Simulation summary

trigonal F₆LiSrV (P-31c) (element: Li) was studied in r2SCAN+U, where its hull distance of the fully Li-depleted structure equals 22 meV per atom. olivine lithium cobalt(II) phosphate (element: Li) was studied in r2SCAN+U, where its hull distance of the fully Li-depleted structure equals 53 meV per atom. FeLiO₆Si₂ clinopyroxene (P2₁/c) (element: Li) was studied in r2SCAN+U, where its hull distance of the fully Li-depleted structure equals 153 meV per atom. tetragonal Co₂Li₂O₁₂S₃ (I-4) (element: Li) was studied in r2SCAN+U, where its hull distance of the fully Li-depleted structure equals 88 meV per atom. LiV2O5 (P1) (element: Li) was studied in r2SCAN+U, where its hull distance of the fully Li-depleted structure equals 12 meV per atom. Within r²SCAN, triclinic F₂Li₂MnO₄S (P-1) (element: Li) is found to have a hull distance of the fully Li-depleted structure of 94 meV per atom. LiNi4O5 (I4/m) (element: Li) was studied in r2SCAN+U, where its hull distance of the fully Li-depleted structure equals 101 meV per atom. monoclinic LiMnO₆Si₂ (C2/c) (element: Li) was studied in r2SCAN+U, where its hull distance of the fully Li-depleted structure equals 91 meV per atom.